Computed values

- amorphous InGaZnO4, O atom (bonded to 2 In and 2 Zn; 3.92 Å from the defect) at interstitial H (charge -1; as a hydroxyl; nearest metals Zn at 2.4 Å, Ga at 2.5 Å, Ga at 2.5 Å, In at 2.7 Å and Zn at 3.2 Å): r²SCAN (remark: not checked against measurements; a learned potential made the glass; metals trap two of the electrons, and in HSE06 such forms are almost never as stable as charge +1; includes a lasting rearrangement of the glass; without the cell's charged background, about 0.2 eV higher per unit of positive charge; with the core hole its sign may differ) O 1s BE shift (initial state only) vs. mean O BE of the defect-free film 0.22 eV, ΔEB(O 1s, initial state) with respect to the same site in the defect-free cell 0.56 eV